DFT results

IrRhGa8Al2 in I422, tetragonal
functional: GGA-PBEsol
bulk elastic modulus: 107 GPa

TlAsTe2(11-20) slab in R3m, rhombohedral, 10.4 Å thick
functional: GGA-PBEsol
VBM depth below vacuum: 4.61 eV

A15 V3Al
functional: PBEsol+DMFT
largest paramagnetic-state d-shell local moment at long times: 0.469 Bohr magnetons
max. instantaneous d moment: 1.948 Bohr magnetons

CaY2As2(100) slab in P4/mbm, tetragonal, 11.6 Å thick
functional: HISS
workfunction: 3.56 eV

Mn2TiS4 in C2/m, (010) surface, 8.2 Å film
functional: HSE
calculated band-gap energy: 0.00 eV

CaZn2GaSi(100) slab in I-4m2, tetragonal, 8.0 Å thick
functional: mBEEF
remark: doubtful: it includes the strain energy of another functional's geometry
E_surf: 0.79 J m⁻²

CoAsS in Pmn2_1, orthorhombic
functional: PBEsol+DMFT
largest paramagnetic-state d-shell local moment at long times: 0.000 Bohr magnetons
max. instantaneous d moment: 1.322 Bohr magnetons

Na3VF6 in P21/c, Zr substituting for V, 1 in 4
functional: r²SCAN
energy of substitution: -2.20 eV

CaMnF6(001) slab in Fm-3m, cubic, 4.0 Å thick
functional: GGA-PBEsol
E_surf: 0.35 J m⁻²

Sr2CuO2Br in R-3m, Te substituting for Br, 1 in 4
functional: GGA-PBEsol
energy of substitution: 2.98 eV

SrAl4O7 in C2/c, monoclinic, Rb(Sr), 1 out of 4
functional: r²SCAN
energy of substitution: 5.54 eV

La3Zn2Al in P4/mmm, tetragonal
functional: PET-OMat-S (machine-learned potential)
V/N: 26.9 Å3/atom

TiMo3S7Se in Pm, neutral S vacancy (site 7 of 7), 24-atom cell
functional: rVV10
electronic DOS in a window of about ±0.4 eV centered on the Fermi energy: 0.447 states/eV per atom

HfRh4Zn2Si in P4/mmm, tetragonal, Sb(Si), 1 out of 4
functional: HSE
electronic DOS in a window of about ±0.4 eV centered on the Fermi energy: 0.202 states/eV per atom

tetragonal MoGe2(100) slab, 8.2 Å thick
functional: r²SCAN
E_surf: 2.06 J m⁻²

ordered Mg0.5Hg0.5S(100) slab in Pna2_1, orthorhombic, 7.1 Å thick
functional: HSE
VBM depth below vacuum: 6.70 eV

NiAg2Cu4 in I4mm, neutral Ni-on-Cu antisite (next to 12 Cu and 1 Ni), 35-atom cell
functional: r²SCAN
average nearest-neighbor outward relaxation at the defect site: -0.013 angstrom
maximum displacement of a host atom from its unrelaxed position: 0.023 angstrom

Ga6P5As in P31m, S substituting for P (site 2 of 2), 1 in 15
functional: PBEsol+D3
remark: doubtful: it includes the strain energy of another functional's geometry
energy of substitution: 0.14 eV

SrRhNiSb2(100) slab in P4/nmm, tetragonal, 4.5 Å thick
functional: GGA-PBEsol
E_surf: 0.87 J m⁻²

Sr4SbAsBr2 in I-4m2
functional: r²SCAN
bulk elastic modulus: 28 GPa

Cd2SnS2Se in P3m1, trigonal, S(Sn)[0], 24 atoms per supercell, pure elements as reference
functional: rev-vdW-DF2
formation enthalpy: 1.70 eV

YHfIr2 in Immm, orthorhombic
functional: MACE-MPA-0 (machine-learned potential)
remark: doubtful
Hill shear modulus: 31.32 GPa
VRH Young's modulus: 88.40 GPa
c11: 193.0 GPa
c12: 152.9 GPa
c44: 42.24 GPa
Hill-averaged Poisson ratio: 0.411

WMoSeTe3 in P-6m2, Nb substituting for W (next to 6 Te), 1 in 6
functional: rev-vdW-DF2
calculated HOMO-LUMO gap: 0.000 eV

ordered Ge0.75Si0.25 in Pmma, orthorhombic, C(Ge) (site 1 of 3), 1 out of 24
functional: DD-RSH-CAM
calculated largest eigenvalue gap in the neighborhood of the Fermi level: 0.379 eV
calculated HOMO-LUMO gap: 0.379 eV

plumboselite (Pb3SeO5) in Cmc2_1, orthorhombic, Te(Se), 1 out of 4
functional: HSE
calculated largest eigenvalue gap in the neighborhood of the Fermi level: 3.474 eV
calculated HOMO-LUMO gap: 3.474 eV

VIr2Al8 in Immm, (001) surface, 16.6 Å film
functional: HSE
workfunction: 4.74 eV

Al2BAs3(010) slab in Imm2, orthorhombic, 22.8 Å thick
functional: LAK
VBM depth below vacuum: 4.90 eV

Ru3Co3Ni2Al4(100) slab in P2/m, monoclinic, 6.1 Å thick
functional: HSE
remark: doubtful
workfunction: 4.85 eV

HfPdNiAl(11-20) slab in P-6m2, hexagonal, 6.2 Å thick
functional: DFT-LDA
calculated band-gap energy: 0.00 eV

ordered NbW0.5Mo0.5(110) slab in P4/mmm, tetragonal, 6.8 Å thick
functional: BEEF-vdW
remark: doubtful: it includes the strain energy of another functional's geometry
E_surf: 2.87 J m⁻²

InBi2Se4 in R-3m, rhombohedral, 2D form, 1 monolayer
functional: LDA+SOC
workfunction: 4.94 eV

Zr2Ni4InGa in P-3m1, (10-10) surface, 10.8 Å film
functional: HSE
electronic DOS in a window of about ±0.2 eV centered on the Fermi energy: 0.406 states/eV per atom